WCrGe2Si2 (space group Amm2), biaxially strained by -2% in the (100) plane | r2SCAN meta-GGA (remark: doubtful) | density of states within about 0.2 eV of the Fermi level 0.095 states/eV per atom